Crystal  System  Method  Remark  Net s spin on the atom (in its PAW sphere) [electrons]  Net p spin on the atom (in its PAW sphere) [electrons]  Net d spin on the atom (in its PAW sphere) [electrons]
amorphous InGaZnO4 of low density (4.75 g/cm³)  Ga atom (neighbours O at 1.82, 1.85, 1.89 and 1.90 Å; nearest metal In at 3.02 Å; 4.72 Å from the defect) at an O vacancy (charge +1; the missing O was bonded to 2 In and 1 Zn; nearest metals In at 2.1 Å, Zn at 2.5 Å, In at 2.5 Å, Ga at 3.1 Å and Ga at 3.6 Å)  HSE06 on r²SCAN geometries  a learned potential made the glass; this form is never the stable one in HSE06  0.003  0.002  0.001